First-principles data

According to MP2 (Psi4, basis: jun-cc-pV(Q+d)Z), an isolated H2(HO)Si–OH molecule has a Si-O bond energy of 5.960 eV and a reaction energy with an F atom of -1.225 eV.